Task: estimate the PBEsol result for Ag2SbPS6 (Cm) (remark: doubtful: the cell and its end members may not have kept one structure).
Answer: formation energy referenced to the C2/m phases of AgPS3 and AgSbS3 3.344 meV atom⁻¹